Computed values

Crystal & Space group & Case & Theory & Remark & Result \\
\hline
TaN & No. 187 & $\mathrm{I_{i}}$, kick-out configuration with I on the N site, in equilibrium with 1 bar HI and 1 bar H$_2$, provided no compound precipitates & r2SCAN+rVV10 on rescaled r2SCAN geometries & not checked against measurements; the small cell strains the interstitial, raising its energy & log₁₀ solubility of I (I/host atomic ratio) at 100 °C -223.0; log₁₀ solubility of I (I/host atomic ratio) at 400 °C -126.2; log₁₀ solubility of I (I/host atomic ratio) at 800 °C -81.2 \\
Pd diffusion along the coincidence interface of Rh(111) with Al-terminated α-Al$_2$O$_3$(0001) & - & 3:1 coincidence cell, rotation angle 30°, Al$_2$O$_3$ strained by -2.2% and -2.2% & r2SCAN meta-GGA & this method missed its lab check; an idealized interface; the cell's two interfaces act on each other across the thin layer & E$_m$ of the Pd–vacancy complex on Rh sites, ∥ [-101] 1.62 eV; E$_m$ of the Pd–vacancy complex on Rh sites, ∥ [1-21] 1.62 eV \\
Al4Sb3As & P-43m & F on Sb's site, an ordered alloy & HSE06 hybrid DFT & - & shortest F–Al bond length, q = +2 1.88 Å; off-center displacement of F (charge state +2) 1.17 Å; shortest F–Al bond length, q = 0 1.88 Å; off-center displacement of F (charge state 0) 1.40 Å; shortest F–Al bond length, q = -2 1.79 Å; off-center displacement of F (charge state -2) 1.35 Å \\
B on Si's site with added H near the interface of pseudomorphic Si0.75Ge0.25 on Si(001) & - & depth in Si$_{0.75}$Ge$_{0.25}$ = 0.7 Å, relative to interface 1 & TASK & one site in one model; shallow levels aren't counted & stable charge from the valence band maximum to the conduction band minimum of Si$_{0.75}$Ge$_{0.25}$ 0.00 e \\
TiSi$_2$ & No. 63 & C49 structure with a < c < b, stretched along [010] under uniaxial stress & DFT (PBEsol) & - & Cauchy stress at 15% tensile strain 18.4 GPa; Cauchy stress at 17.5% tensile strain 20.2 GPa; Cauchy stress at 20% tensile strain 21.7 GPa; Cauchy stress at 22.5% tensile strain 22.9 GPa; Cauchy stress at 25% tensile strain 23.5 GPa; Cauchy stress at 27.5% tensile strain 23.0 GPa \\
α-cristobalite SiO2(101) with 4.9 single silanols per nm² & - & reaction Ga-O-H* + ZnEt2 → Ga-O-ZnEt* + C2H6 (next cycle's ligand exchange; following O-H* + GaMe3 → O-GaMe2* + CH4 and then O-GaMe2* + H2O → O-GaMe(OH)* + CH4 and then O-GaMe(OH)* + H2O → O-Ga(OH)2* + CH4; the grafted Ga is bonded to one O and one OH of the surface), 1.63 nm² cell & HSE06-D3(BJ)//r2SCAN+rVV10 & the starting surface has a lower form & calculated electronic gap of the thin slab model with its surface states prior to the reaction step 7.13 eV; vacuum-referenced highest occupied level of the unreacted slab -8.66 eV; vacuum-referenced LUMO level of the slab prior to the reaction -1.53 eV; calculated thin-slab E$_g$ at the TS including surface states 4.89 eV; calculated E$_{gap}$ (thin slab, incl. surface states, after reaction, any gas product removed) 5.49 eV; E$_{HOMO}$ (slab, vs. vacuum, after reaction, any gas product removed) -7.02 eV \\
amorphous indium zinc oxide with an atomic In:Zn ratio of 1:5 & - & O atom (bonded to 4 Zn at 1.98 to 2.14 Å), quenched structure 5, no defects & r2SCAN meta-GGA & such values missed their lab check; a learned potential made the glass; the sign means little, as η is near 1 & ¹⁷O quadrupolar coupling constant C_Q -3.44 MHz; η (EFG) 0.97 \\
a-In–Ga–Zn–O with cation ratio In:Ga:Zn = 5:1:6 & - & O atom (neighbours In at 2.16 Å (which has 5 O), In at 2.16 Å (5 O), In at 2.26 Å (5 O), In at 2.27 Å (6 O); 2.71 Å from the defect) at an O vacancy (charge +2; the missing O was bonded to 3 In; nearest metals In at 2.1 Å, In at 2.3 Å, In at 2.4 Å, In at 3.0 Å and In at 3.2 Å) & r2SCAN meta-GGA & such values missed their lab check; a learned potential made the glass & ¹⁷O quadrupolar coupling constant C_Q 0.96 MHz; η (EFG) 0.12 \\
zircon-type HfSiO$_4$ & - & $\mathrm{Al_{Si}}$-$\mathrm{B_{Si}}$ pair, charge -1, spin 1/2, about Cs symmetry, nucleus: Al with 4 O at 1.72 to 1.73 Å, part of the defect, 3.2 Å from the atom with the most spin & HSE06 hybrid DFT & the isotropic part lacks core polarization & principal ²⁷Al hyperfine coupling of smallest magnitude -0.37 MHz; intermediate-magnitude principal value of the ²⁷Al hyperfine tensor -1.71 MHz; largest-magnitude principal value of the ²⁷Al hyperfine tensor -1.89 MHz \\
amorphous Ga2O3 & - & Ga atom (bonded to 4 O; 2.44 Å from the defect) at interstitial H (charge +1; as a hydroxyl; nearest metals Ga at 2.4 Å, Ga at 2.5 Å, Ga at 2.8 Å, Ga at 3.0 Å and Ga at 3.1 Å) & r2SCAN meta-GGA & not checked against measurements; a learned potential made the glass; includes a lasting rearrangement of the glass; without the cell's charged background, about 0.2 eV higher per unit of positive charge; with the core hole its sign may differ & ΔE$_B$(Ga 1s, initial state) with respect to the pristine-film Ga average 0.34 eV; initial-state ΔBE(Ga 1s) vs. the same atom without the defect -0.10 eV \\
zinc-blende InP & F-43m & Hf migration by the interstitial mechanism, path: the lowest for long-range travel, charge +4 & DFT (PBEsol) & the same calculation in r2SCAN missed its lab check & ΔP$_{min}$, lowest principal value of the transition-state elastic dipole tensor less the orientational average of the ground-state one (P > 0 for expansion) -4.1 eV; middle principal value of the elastic dipole difference between the transition state and the orientational average of the ground state, positive for expansion 3.4 eV; highest principal value of the activation elastic dipole tensor (saddle point minus orientation-averaged ground state, positive for expansion) 3.4 eV \\
C & Fd-3m & Al on C's site next to B on C's site, charge +1, spin 1/2, about Cs symmetry, nucleus: C with 4 C at 1.53 to 1.55 Å, 2.37 Å from the atom with the most spin & HSE06 hybrid DFT & probably depends on the cell's size & smallest-magnitude principal component of the carbon-13 HFC tensor 5.74 MHz; principal ¹³C hyperfine coupling constant of intermediate magnitude 6.07 MHz; largest-magnitude principal value of the ¹³C hyperfine tensor 20.2 MHz; core-polarization contribution to the ¹³C isotropic hyperfine coupling constant -5.08 MHz \\
WC & P-6m2 & interstitial Br, most stable site, Br taken from HBr with release of H2 & PBEsol on rescaled r2SCAN geometries & not checked against measurements; the small cell strains the interstitial, raising its energy & heat of solution without zero-point correction 10.83 eV; solution energy including r2SCAN zero-point energy 10.86 eV \\
gaseous CrO2I2 & - & name: diiododioxochromium & B2GP-PLYP-D3(BJ)//ωB97X-D3(BJ) & not checked against measurements; the double hybrid and the other functionals disagree; spin-contaminated; this method's vertical and adiabatic electronic energies are in an impossible order, so at least one is poor & electron affinity E(optimized neutral) − E(optimized anion) 1.06 eV \\
reaction Hf(cyclo[CCHCHCHCH])Cl3* → HfCl3* + cyclo[CCHCHCHCH]* on Si-terminated HfSi(210) (axes b < c < a) & - & - & harmonic transition-state theory on r2SCAN+rVV10//rev-vdW-DF2 & the same calculation in rev-vdW-DF2 missed its lab check on barriers; the saddle has no imaginary mode on a rigid slab & lg(k$_{rev}$/s⁻¹) at 300 °C, site-normalised, unit coverages 8.0 \\
wurtzite AlN with Ga on 8.33% of the cation sites and Gd on 8.33% of the cation sites & - & stress-free, one quasi-random Al40Ga4Gd4N48 cell, uniform polarization reversal through the layered hexagonal structure & HSE06 on r2SCAN+rVV10 geometries & not checked against measurements & switching barrier E$_b$ 261.2 meV per formula unit \\